Calculated properties

[PBE+D3(BJ)] GaAlO3 (Cm), +0.5% biaxial strain parallel to (001): average electron effective mass = 0.30 m0